Simulation summary

compound & case & method & remark & isotropic ⁶⁷Zn hyperfine coupling [MHz] & principal ⁶⁷Zn hyperfine value (smallest in size) [MHz] & principal ⁶⁷Zn hyperfine value (middle in size) [MHz] & principal ⁶⁷Zn hyperfine value (largest in size) [MHz] \\
\hline
amorphous 1:3:6 indium-gallium-zinc oxide & Zn atom (neighbours O at 1.90, 1.95, 2.05 and 2.07 Å; nearest metal Zn at 2.83 Å; 4.55 Å from the defect) at an O vacancy (charge +1; the missing O was bonded to 1 In, 2 Ga and 1 Zn; nearest metals Ga at 1.7 Å, Zn at 2.2 Å, In at 2.6 Å, Ga at 2.8 Å and Ga at 3.1 Å) & LAK on r²SCAN geometries & not checked against measurements; a learned potential made the glass; the isotropic part lacks core polarization; this form is never the stable one in HSE06 & 16.8 & 16.0 & 16.4 & 18.0 \\
amorphous InGaZnO4 & Zn atom (neighbours O at 1.92, 2.07, 2.12 and 2.18 Å; H at 1.97 Å; nearest metal Ga at 3.19 Å; 1.97 Å from the defect) at interstitial H (charge 0; as H on metal; nearest metals Zn at 2.0 Å, Ga at 2.5 Å, Zn at 2.6 Å, Ga at 2.8 Å and Ga at 3.2 Å) & HSE06 on r²SCAN geometries & a learned potential made the glass; the structure isn't a minimum in HSE06; the isotropic part lacks core polarization; this form is never the stable one in HSE06 & -8.4 & -1.9 & -10.8 & -12.6 \\
amorphous 5:1:6 indium-gallium-zinc oxide & Zn atom (neighbours O at 1.93, 1.94, 1.96 and 2.03 Å; nearest metal Zn at 2.91 Å; 4.52 Å from the defect) at interstitial H (charge 0; as H on metal; nearest metals Zn at 1.7 Å, In at 2.3 Å, In at 2.5 Å, In at 3.1 Å and Zn at 3.2 Å) & LAK on r²SCAN geometries & a learned potential made the glass; the structure isn't a minimum in HSE06; the isotropic part lacks core polarization; this form is never the stable one in HSE06 & -3.7 & -2.3 & -3.3 & -5.5 \\
amorphous Ga-Zn-O with Ga:Zn = 1:1 & Zn atom (neighbours O at 1.88, 1.98, 1.99 and 2.05 Å; nearest metal Zn at 2.83 Å; 4.65 Å from the defect) at an O vacancy (charge +1; the missing O was bonded to 1 Ga and 3 Zn; nearest metals Zn at 1.6 Å, Zn at 1.7 Å, Zn at 2.4 Å, Ga at 3.1 Å and Ga at 3.3 Å) & LAK on r²SCAN geometries & not checked against measurements; a learned potential made the glass; the isotropic part lacks core polarization; this form is never the stable one in HSE06 & 9.7 & 9.0 & 9.4 & 10.6 \\